Calculated properties

TASK run on Si vacancy near the SiO2/SiC (4H) interface on the polar faces, structure model 4, SiC side of interface 2 between C-face 4H-SiC(000-1) and SiO2, depth 6.4 Å, site with bonds to 4 C (remark: one site in one model; the same calculation in HSE06 missed its lab check) finished: -1/-2 trap level above the valence band edge of 4H-SiC = 2.03 eV, -2/-3 trap level above the valence band edge of 4H-SiC = 2.43 eV, -3/-4 trap level above the valence band edge of 4H-SiC = 2.94 eV